First-principles data

According to GGA-PBE, the (101̄0) surface of Ba-Hg-Cd-Sn compound Ba₄HgCdSn₂ (R3̄m) (film 6.9 angstroms in thickness) has a work function φ of 2.71 eV.